When an O atom (bonded to 4 Ga; 3.89 Å from the defect) at interstitial H (charge -1; as H on metal; nearest metals Ga at 1.6 Å, Ga at 1.7 Å, Ga at 2.7 Å, Ga at 3.1 Å and Ga at 3.1 Å) in amorphous InGaO_x (In/Ga = 1/5) is calculated with DFT (r2SCAN) (remark: not checked against measurements; a learned potential made the glass; usually not the lowest form at this charge; without the cell's charged background, about 0.2 eV higher per unit of positive charge; with the core hole its sign may differ), the O 1s BE shift (initial state only) vs. mean O BE of the defect-free film is 0.47 eV and the initial-state oxygen 1s core-electron binding energy minus that of the same atom without the defect is -0.41 eV. When the loss of one H atom from adsorbed SiH(CH3)3 to the Mo(110) surface, leaving Si(CH3)3* and H*, at an oxygen precoverage of 10.7 atoms per nm² (A = 1.12 nm²) is calculated with optB88-vdW//rev-vdW-DF2 (remark: the same calculation in rev-vdW-DF2 missed its lab check on clean surfaces' barriers; the layer has a lower arrangement that the search missed; the barrier may be too high, as the path starts above the reactants' lowest state; the saddle has no imaginary mode on a rigid slab; any barrier to entering the layer is left out), the energy of the activated complex relative to the reactant in the gas phase is -0.33 eV. When a Cl atom (in CH3AlCl; bonded to Al) of reacted AlMe2Cl (split into CH3AlCl2 (with Cl from the slab, on Cl) and CH3 (on Si)) on α-cristobalite SiO2(101) with 4.9 Cl per nm² (coverage 0.61 per nm²) is calculated with r2SCAN ΔSCF on r2SCAN+rVV10 geometries (remark: its lab check passed, but had no case like this; other products may be lower), the Cl 2p3/2 core ionization energy (relative to the vacuum level of the surface with no adsorbate, calibrated using one experimental peak) is 204.68 eV. We ran r2SCAN molecular dynamics on the recoil ejection of Hf from the surface of (001) face of monoclinic HfO2, reconstructed while bare and then modified by replacing O with 2 F at 2.8 per nm² (0 K, 1.06 nm² cell, Hf kicked outward along the normal, 4 Hf-O and 2 Hf-F bonds to the surface, 1.21 Å below the topmost atom) (remark: not checked against measurements) and found that its estimated outward kinetic energy Ek retained by HfF2O after ejection by a recoil of 17.24 eV is 1.25 eV, its estimated outward kinetic energy Ek retained by HfF2O after ejection by a recoil of 18.02 eV is 2.48 eV, its estimated outward kinetic energy Ek retained by HfF2O after ejection by a recoil of 21.63 eV is 6.67 eV and its estimated outward kinetic energy Ek retained by HfF2O after ejection by a recoil of 36.05 eV is 20.19 eV. We ran r2SCAN+rVV10 on anatase TiO2 co-doped with 1 Bi and 1 Ta on Ti sites per 16 formula units (lowest in energy of the arrangements tried, cell shape and volume relaxed, space group P1) (remark: not checked against measurements) and found that its oxygen character of the valence-band-edge states is 0.65, its bismuth character of the valence-band-edge states is 0.24, its titanium character of the valence-band-edge states is 0.10 and its fractional contribution of titanium to the conduction band edge is 0.96. When an O atom (bonded to 1 In and 2 Ga; 3.86 Å from the defect) at interstitial H (charge -1; as H on metal; nearest metals In at 1.8 Å, In at 1.8 Å, Ga at 3.0 Å, Ga at 3.1 Å and In at 3.3 Å) in amorphous In-Ga oxide (In:Ga = 2:1) is calculated with DFT (r2SCAN) (remark: such values missed their lab check; a learned potential made the glass; usually not the lowest form at this charge), the ¹⁷O QCC (C_Q) is 3.07 MHz and the EFG asymmetry parameter η is 0.84. We ran DD-RSH-CAM on a cobalt interstitial in CuAu-I AlGaAs2 (ordered alloy) and found that its shortest Co–As bond length, q = +2 is 2.49 Å and its shortest Co–Ga bond length, q = +1 is 2.57 Å. We ran DFT (r2SCAN) on an O atom (neighbours Ga at 1.84 Å (which has 4 O), Ga at 2.08 Å (6 O), In at 2.13 Å (4 O), In at 2.39 Å (6 O)) in amorphous phase of In-Ga-Zn-O with 3:2:1 cation stoichiometry (defect-free, melt-quenched sample 5) (remark: not checked against measurements; a learned potential made the glass) and found that its O 1s BE shift (initial state only) vs. mean O BE of the defect-free film is 0.54 eV. When the wet-etch step in which aqueous OH⁻ breaks the Al-P bond of the AlP cluster model Al(OH)2(H2O)-PH2 (3 additional explicit water molecules, 1 M etchant, hydrolysis) is calculated with ωB97M-V/SMD//B3LYP-D4 (remark: this method missed its lab check; the change with temperature is unreliable; the metal has fewer neighbors than in many solids, so may react far more easily than its film; the metal may hold too few waters; ωB97M-V's barriers on metals are below measured ones), the ΔG‡(80 °C, largest rise from reactants or any earlier minimum) is 30.6 kJ mol⁻¹ and the common logarithm of the transition-state theory (TST) rate per bond per second in 1 molar etchant at 80 °C is 8.3. We ran r2SCAN ΔSCF on r2SCAN+rVV10 geometries on a Cl atom (in Cl3Ta; bonded to Ta, and to Ni of the surface; one of 2 alike) of reacted TaCl5 (split into Cl3Ta (on Ni and Si) and 2 × Cl (on Si)) on clean NiSi(010) (Pnma setting, b the shortest axis) (coverage = 0.89/nm2) (remark: not checked against measurements; the thin slab distorts; the surface is metastable, as it has a lower form; other products may be lower) and found that its ΔEB(Cl 2p3/2) + Φ(adsorbate-free surface), relative to the average over 5 Cl bonded to Ta in gaseous TaCl5 is -2.00 eV, its initial-state part of the Cl 2p3/2 shift (relative to Cl bonded to Ta in gaseous TaCl5, a mean over 5 such atoms, after adding the adsorbate-free surface's work function) is 0.18 eV and its final-state (screening) part of the Cl 2p3/2 shift (relative to Cl bonded to Ta in gaseous TaCl5, a mean over 5 such atoms, after adding the adsorbate-free surface's work function) is -2.18 eV. We ran r2SCAN on r2SCAN+rVV10 geometries on a C atom (bonded to 3 H and C) of intact adsorbed EtOH on chlorinated rutile TiO2(110), with 2.6 terminal Cl and 2.6 bridging Cl per nm² (coverage = 0.87/nm2) and found that its ground-state q_Bader(C) is -0.05 e, its q_Bader(C) with the core hole (hole charge included) is -1.09 e and its extra electrons in the adsorbate's Bader volumes with the core hole relative to the ground state (overestimate of charge transfer) is 0.11. We ran DFT (r2SCAN) on cleavage through a sheet of interstitial H in the (10-10) plane of GaN (P63mc) (wurtzite structure, 3.02 H per nm² or 1 per 2 primitive cells of the plane, neutral cell, cut between atomic planes 1.84 Å apart, with Ga and N outermost on both sides) and found that its unrelaxed E_sep (opening δ = 0.25 Å) is 0.364 J/m2, its unrelaxed E_sep (opening δ = 0.45 Å) is 0.893 J/m2, its unrelaxed E_sep (opening δ = 0.65 Å) is 1.432 J/m2, its unrelaxed E_sep (opening δ = 0.9 Å) is 2.010 J/m2, its unrelaxed E_sep (opening δ = 1.4 Å) is 2.684 J/m2 and its unrelaxed E_sep (opening δ = 2.2 Å) is 3.021 J/m2. We ran r2SCAN+rVV10 on 5-atom Ti cluster on clean Si(100), p(2×2) asymmetric-dimer reconstruction (most stable structure located, not reacted with the substrate) (remark: this method missed its lab check; an atom lies within the surface; the intact adatom is only metastable; a larger cell may hold a lower, longer shape; rests on an intact structure that is metastable against reacting with the surface; the flat form isn't level) and found that its binding energy per atom relative to isolated adatoms (positive = bound) is -0.15 eV. When Mg on Si's site next to P on Si's site in beta-Si3N4 (P63/m) (charge 0, spin 1/2, about C1 symmetry, nucleus: N with 2 Si at 1.74 Å and 1 Mg at 2.00 Å, with the most spin) is calculated with hybrid DFT (HSE06), the a_iso(¹⁴N) is 24.0 MHz, the ¹⁴N anisotropic hyperfine constant b (A∥ = a + 2b) is 36.0 MHz, the e²Qq/h (¹⁴N) is 5.03 MHz, the EFG asymmetry parameter η is 0.70, the Voronoi atomic spin population ρ is 0.747 electrons and the s-orbital spin population in the atom's PAW sphere is 0.018 electrons. We ran PBE0-D3(BJ)/SMD//B3LYP-D4 with no outer waters on the addition of one C5H10NO2S⁻ ligand to [Cu(H2O)4]⁺ in water to form neutral [Cu(C5H10NO2S)(H2O)2] with loss of 2 H2O (ligand, in any protonation state: L-methioninate) (remark: the same calculation in ωB97M-V/SMD missed its lab check; the method's mean absolute error on like measurements is 10.0 log units) and found that its log10 of the association constant at 25 °C is 15.7. We ran hybrid DFT (HSE06) on a carbon-on-gallium substitution in AlGaSb2 (P-4m2) (ordered alloy) (remark: spin-orbit coupling matters here, and is left out; this method missed its lab check) and found that its charge-state transition level (+1/0) referenced to the VBM is 0.64 eV, its charge-state transition level (+1/0) under the CBM is 0.45 eV, its charge-state transition level (0/−1) referenced to the VBM is 0.93 eV and its charge-state transition level (0/−1) under the CBM is 0.16 eV.